ZnCa₁₇Ba₉O₂₇ in P3m1, #156 by r²SCAN0 => magnetic moment 0.00 μB/atom
HgNa₄O₃ in C2/c, #15 by HSE06 => magnetic moment 0.00 μB/atom